Simulation summary

Pd3AuSb8 (R-3, rhombohedral) was studied in r²SCAN, where its density of states within about 0.4 eV of the Fermi level equals 0.332 states/eV per atom.

SrHg2InSb (C2/m, monoclinic) was studied in LDA (VWN), where its density of states within about 0.4 eV of the Fermi level equals 0.301 states/eV per atom.

Within GGA-PBEsol, chlorine at the nitrogen position (Cl_N) (site 1 of 2) in Hf4CN2 (I-4m2, tetragonal) (1 out of 10) is found to have a density of states within about 0.4 eV of the Fermi level of 0.465 states/eV per atom.

Zinc at the iron position (Zn_Fe) in Fe2PtNi (I4/mmm, tetragonal) (1 out of 16) was studied in r²SCAN, where its density of states within about 0.4 eV of the Fermi level equals 0.583 states/eV per atom, its spin polarisation near the Fermi level equals -58.33 % and its largest spin moment on one atom equals 3.173 μB.

Within vdW-DF3-opt2, a neutral tellurium-site vacancy (V_Te) (site 3 of 3) in Ba2AlTe4 (P21/m, monoclinic) (28 atoms per supercell) (remark: doubtful: the cells may differ in a second way, such as a distortion that only some of them made, so their differences needn't come from the stated change) is found to have a density of states within about 0.4 eV of the Fermi level of 0.022 states/eV per atom.

Zr5Ga3 (P63/mcm, hexagonal) was studied in LDA, where its density of states within about 0.4 eV of the Fermi level equals 1.017 states/eV per atom.

Within GGA-PBEsol, Mg substituting for Sc (13-fold site) in Sc3CoAu2 (P4/mmm) (1 in 12) is found to have a density of states within about 0.4 eV of the Fermi level of 0.704 states/eV per atom, a spin polarisation near the Fermi level of -1.06 %, a net spin moment of the cell of 1.204 μB and a largest spin moment on one atom of 0.566 μB.

A neutral carbon-site vacancy (V_C) (site 3 of 7) in Ti2Nb3Ta2C7 (Cm, monoclinic) (42 atoms per supercell) was studied in HSE06, where its density of states within about 0.4 eV of the Fermi level equals 0.262 states/eV per atom.

Tungsten at the tantalum position (W_Ta) in TaNi6Ga (P4/mmm, tetragonal) (1 out of 4) was studied in HSE06 (remark: doubtful: the average over energy may be far from the value at the Fermi level itself, and can even change the other way), where its density of states within about 0.4 eV of the Fermi level equals 0.262 states/eV per atom.

Within SCAN+rVV10, La3Cu2BiO8 (P4mm) (remark: doubtful) is found to have a density of states within about 0.4 eV of the Fermi level of 0.170 states/eV per atom.

Phosphorus at the nitrogen position (P_N) (site 3 of 5) in Ga5AlN5As (Cm, monoclinic) (1 out of 15) was studied in LDA, where its density of states within about 0.4 eV of the Fermi level equals 0.042 states/eV per atom.

Within BEEF-vdW, a neutral native yttrium interstitial (Y_i) in Y2Pt3CuGa4 (P-4m2, tetragonal) (30 atoms per supercell) is found to have a density of states within about 0.4 eV of the Fermi level of 0.481 states/eV per atom.

Within HSE06, Ti3WAl2C2 (P3m1, trigonal) is found to have a density of states within about 0.4 eV of the Fermi level of 0.275 states/eV per atom.

Within r²SCAN, a neutral molybdenum-on-niobium antisite (Mo_Nb) (site 2 of 2) in Nb3MoN4 (P-6m2, hexagonal) (32 atoms per supercell) is found to have a density of states within about 0.4 eV of the Fermi level of 0.370 states/eV per atom.

Titanium at the tin position (Ti_Sn) in CoSn2 (I4/mcm, tetragonal) (1 out of 16) was studied in HSE06, where its density of states within about 0.4 eV of the Fermi level equals 0.337 states/eV per atom.

Within r²SCAN+SOC, a neutral calcium-site vacancy (V_Ca) in BaCaMgAu2 (I-4m2, tetragonal) (25 atoms per supercell) is found to have a density of states within about 0.4 eV of the Fermi level of 0.554 states/eV per atom.

A neutral iridium-site vacancy (V_Ir) in Sr2Ir2GaSi (P4mm, tetragonal) (24 atoms per supercell) was studied in r²SCAN, where its density of states within about 0.4 eV of the Fermi level equals 0.484 states/eV per atom.

Within r²SCAN+SOC, Nb2W5C7 (P-6m2, hexagonal) is found to have a density of states within about 0.4 eV of the Fermi level of 0.329 states/eV per atom.

Zn substituting for Ga in CaRh2GaSi (P4/nmm) (1 in 6) was studied in r²SCAN+SOC, where its density of states within about 0.4 eV of the Fermi level equals 0.344 states/eV per atom.

Within MVS, a neutral W vacancy (site 1 of 4) in Ta2W9Mo (I4/mmm) (24-atom cell) is found to have a density of states within about 0.4 eV of the Fermi level of 0.474 states/eV per atom.

ordered Hf0.25Zr0.25Ti0.5FeIrGa (I-42m, tetragonal) was studied in GGA-PBEsol, where its density of states within about 0.4 eV of the Fermi level equals 0.351 states/eV per atom and its energy of mixing from HfTiFe2Ir2Ga2 and ZrTiFe2Ir2Ga2 in the P-4m2 structure equals -0.008 meV/atom.

Within r²SCAN+D3(BJ), Al4Zr2C5 (R-3m, rhombohedral) is found to have a density of states within about 0.4 eV of the Fermi level of 0.138 states/eV per atom.

Ti substituting for Sc in ScTaCr4 (F-43m) (1 in 4) was studied in GGA-PBEsol, where its density of states within about 0.4 eV of the Fermi level equals 0.640 states/eV per atom.

Within HISS, Pt5Ni3Cu8 (C2/m, monoclinic) is found to have a density of states within about 0.4 eV of the Fermi level of 0.320 states/eV per atom.

A neutral H interstitial in YTi2Rh2 (I4/mmm) (25-atom cell) was studied in HSE12s, where its density of states within about 0.4 eV of the Fermi level equals 0.739 states/eV per atom.

Niobium at the titanium position (Nb_Ti) in TiPdGe (P31m, trigonal) (1 out of 9) was studied in GGA-PBEsol, where its density of states within about 0.4 eV of the Fermi level equals 0.613 states/eV per atom.

Within HSEsol, L12 Ni3Ge (Pm-3m) is found to have a density of states within about 0.4 eV of the Fermi level of 0.421 states/eV per atom.

A neutral Pt vacancy in B33 HfPt (Cmcm) (24-atom cell) was studied in mBEEF, where its density of states within about 0.4 eV of the Fermi level equals 0.545 states/eV per atom.

Within LDA, a neutral arsenic-site vacancy (V_As) (3-fold site) in As3Se2 (R-3m, rhombohedral) (35 atoms per supercell) (remark: doubtful: it relaxed to a cell whose proportions differ from the given one's by over 8%) is found to have a density of states within about 0.4 eV of the Fermi level of 0.361 states/eV per atom.

PtPbAsO6 (P312, trigonal) was studied in WC, where its density of states within about 0.4 eV of the Fermi level equals 0.388 states/eV per atom.

Zinc at the copper position (Zn_Cu) in CoCuAl (F-43m, cubic) (1 out of 8) was studied in rMS-RPBEl, where its density of states within about 0.4 eV of the Fermi level equals 0.787 states/eV per atom, its spin polarisation near the Fermi level equals -43.23 % and its largest spin moment on one atom equals 1.559 μB.

Within HSE06, tungsten at the plutonium position (W_Pu) in cubic Laves phase PuIr2 (1 out of 8) (remark: doubtful: the cells may be in different spin or electronic states, so their differences needn't come from the stated change) is found to have a density of states within about 0.4 eV of the Fermi level of 0.623 states/eV per atom, a spin polarisation near the Fermi level of 19.17 %, a net spin moment of the cell of 35.58 μB and a largest spin moment on one atom of 4.857 μB.